DFT results

With r²SCAN, we obtain for SrHfO3 in Cmcm (+1% uniaxial strain along [100]) an electron effective mass of 0.55 electron masses.

With HSE06, we obtain for Na2Hg2CaBi2 in R-3m (-2% biaxial strain in the (0001) plane) a volume of 30 Å³ per atom.

Calculations on AgCu₂O₄ in Imma (-1.5% biaxial strain in the (010) plane, other dimensions held) with PBEsol yield a reflectance at 589 nm of 40.47 %, a refractive index at 589 nm of 2.684, an extinction coefficient at 589 nm of 2.112, a refractive index at 193 nm of 1.576 and an extinction coefficient at 193 nm of 1.377.

Calculations on ordered Al₂S₀.₅Se₂.₅ in C2/m with r2SCAN-L yield a hole mass (harmonic mean over directions) of 0.870 m_e.

Calculations on GaSc₃N₃As in P3m1 with PBEsol yield a formation energy of -1.1 eV per atom.

With HSE06, we obtain for LiLu₂NbO₆ in P2₁/c a mean distance from the Lu site to its 8 nearest neighbours of 2.430 Å.

With PBEsol, we obtain for Ni2Au in P-3m1 a magnetic moment of 0.4 μB per atom.

With r2SCAN+rVV10, we obtain for Hf2Zr2CN3 in P3m1 a density of states within about 0.2 eV of the Fermi level of 0.245 states/eV per atom.

Calculations on Ir₃Fe₃Pd in Cmcm (at 6 GPa) with r²SCAN yield a magnetic moment of 0.0 μB per atom.

Calculations on HfTiGe in P4/nmm with PBEsol yield a density of states within about 0.2 eV of the Fermi level of 0.792 states/eV per atom.

With SOGGA, we obtain for MnSe in P63/mmc (remark: not the ground state) a density of states within about 0.2 eV of the Fermi level of 0.803 states/eV per atom, a mean Fermi velocity of 3.911 10⁵ m/s, a spin polarisation near the Fermi level of -9.51 %, a shear modulus (Hill average) of 33.92 GPa, a Young's modulus (Hill average) of 82.30 GPa and an elastic constant C11 of 83.76 GPa.

With r²SCAN, we obtain for La₂Fe₂O₃S₂ in I4/mmm (spins alternating (101) planes) (remark: doubtful: it includes the strain energy of another functional's geometry) an energy relative to the ferromagnetic start of 48.01 meV per Fe atom.